{"formula": "CaCoF6", "sg": "R-3m, no. 166", "xc": "PBEsol", "remark": "doubtful; without LO-TO splitting", "maximum zone-center phonon frequency (no LO-TO splitting) [1/cm]": 622}
{"formula": "VMo4", "sg": "R-3m, no. 166", "xc": "r2SCAN", "remark": "without LO-TO splitting", "maximum zone-center phonon frequency (no LO-TO splitting) [1/cm]": 273}
{"formula": "L10 VRh", "xc": "MACE-MPA-0 (machine-learned potential)", "remark": "without LO-TO splitting", "maximum zone-center phonon frequency (no LO-TO splitting) [1/cm]": 221}
{"formula": "Y2C electride", "sg": "R-3m", "case": "-0.8% biaxial strain in the (0001) plane", "xc": "HSE12s", "remark": "without LO-TO splitting", "maximum zone-center phonon frequency (no LO-TO splitting) [1/cm]": 415}
{"formula": "NaIrTe2", "sg": "P6_3/mmc, no. 194", "xc": "PET-OMat-S (machine-learned potential)", "remark": "without LO-TO splitting", "maximum zone-center phonon frequency (no LO-TO splitting) [1/cm]": 174}
{"formula": "Cs4TlBr5", "sg": "I4, no. 79", "xc": "LDA", "remark": "without LO-TO splitting", "maximum zone-center phonon frequency (no LO-TO splitting) [1/cm]": 108}
{"formula": "TiCo4Cu3", "sg": "I4/mmm, no. 139", "xc": "PET-OMat-S (machine-learned potential)", "remark": "without LO-TO splitting", "maximum zone-center phonon frequency (no LO-TO splitting) [1/cm]": 291}
{"formula": "CdZnSSe", "sg": "P3m1, no. 156", "case": "-1.6% biaxial strain in the (0001) plane", "xc": "HSE06", "remark": "without LO-TO splitting", "maximum zone-center phonon frequency (no LO-TO splitting) [1/cm]": 334}